According to PBE+D3(BJ), Se in P3121 (-0.75% biaxial strain in the (0001) plane) has a harmonic mean of the directional hole effective masses of 0.217 m_0. Experiment gives unstrained Se (trigonal, P3121) a hole mass of 1.4 m_e (density-of-states).